Computed values

Within DFT-LDA, InBAl2As4 (Pm) (-2.4% uniaxial strain along [100], other dimensions held) is found to have a mean nearest-neighbour (NN) spacing of 2.262 angstrom, a minimum distance from In to its nearest neighbors of 2.533 angstrom and a d$_{max}$ from In to its first coordination shell of 2.542 angstrom.
A sheet of ReSSe was studied in GGA-PBEsol, where its mean nearest-neighbour (NN) spacing equals 2.431 angstrom, its thickness excluding van der Waals radii equals 3.439 angstrom, its a-axis lattice constant equals 3.067 angstrom and its ⟨d⟩ from the Re site to its 6 NNs equals 2.471 angstrom.
Fe$_5$Co$_3$Mn$_2$ (P4/mmm) (with the lattice vectors of Fe$_5$Co$_3$Pt$_2$) was studied in GGA-PBEsol, where its mean nearest-neighbour (NN) spacing equals 2.485 angstrom and its ⟨d⟩ from the Mn site to its 12 NNs equals 2.613 angstrom.
A freestanding sheet of Ta$_2$NiO$_5$ was studied in GGA-PBEsol, where its mean nearest-neighbour (NN) spacing equals 1.912 angstrom, its thickness excluding van der Waals radii equals 4.048 angstrom, its a-axis lattice constant equals 3.068 angstrom, its unit-cell parameter b equals 12.04 angstrom and its O-site bond distance averaged over the first neighbor shell equals 2.089 angstrom.